DFT results

| formula | space group | theory | calculated VBM–CBM gap [eV] |
|---|---|---|---|
| ScSeBr | Pmmn | HSE06 | 2.41 |
| TlBH4 | Cmcm | HSE06 | 4.22 |
| CsHgCl3 | I4/mmm | HSE06 | 1.35 |
| CeThPoO6 | Imm2 | PBEsol | 1.65 |